Computed values

Formula	Space group	Functional	Calculated bandgap [eV]
ordered Cs0.6Li0.4I	Imm2	B3PW91	5.06